C14 Fe2W, without spin polarization; r2SCAN; volume 11.8 Å^3/atom
InHgTlTe4 [I-4]; r2SCAN+rVV10; volume 35.4 Å^3/atom
SnLuLi [F-43m], without spin polarization; r2SCAN; volume 22.4 Å^3/atom
MnThGe2 [Cmcm]; r2SCAN; volume 20.4 Å^3/atom
CaLa2S4 [I-42d]; r2SCAN+rVV10; volume 23.2 Å^3/atom
GdRhWO6 [P-31c]; r2SCAN+U; volume 12.8 Å^3/atom
CaVO3 [C2/c]; r2SCAN; volume 13.0 Å^3/atom
Hg2Gd3Na3O8 [C2/m]; r2SCAN; volume 15.2 Å^3/atom